Computed values

Q: What does DFT (PBEsol) give for the band of the O-H stretch of OH bonded to Hf and Si (one mode per cell) at the reacting site after the step O-H* + Hf(OEt)4 → O-Hf(OEt)3* + EtOH on α-cristobalite SiO2(101) with a single-silanol density of 4.9 nm⁻² (cell area 1.6 nm²) (remark: such values missed their lab check in r2SCAN+rVV10; the product may have lower forms)?
A: The harmonic wavenumber is 3485 cm-1.